[rev-vdW-DF2 on r²SCAN+rVV10 geometries] one NH3 molecule on free-standing graphene with a six-atom hole (one ring), dissociated and chemisorbed (remark: one such state, which may not be the lowest): size of the largest atomic moment that opposes the main one (in its PAW sphere) = 0.50 μB, size of the largest atomic moment (in its PAW sphere) = 0.51 μB
[r²SCAN+rVV10] one He atom on free-standing graphene with a six-atom hole (one ring), noncovalently adsorbed: size of the largest atomic moment that opposes the main one (in its PAW sphere) = 0.58 μB, size of the largest atomic moment (in its PAW sphere) = 0.58 μB
[RPBE-D3(0) on r²SCAN+rVV10 geometries] one He atom on free-standing monolayer 1H-MoS2 with two neighbouring S vacancies in the upper face, translocation transition state: size of the largest atomic moment that opposes the main one (in its PAW sphere) = 0.47 μB, size of the largest atomic moment (in its PAW sphere) = 0.47 μB
[RPBE-D3(0) on r²SCAN+rVV10 geometries] one Kr atom on free-standing graphene with a six-atom hole (one ring), at the transition state for passing through: size of the largest atomic moment that opposes the main one (in its PAW sphere) = 0.53 μB, size of the largest atomic moment (in its PAW sphere) = 0.53 μB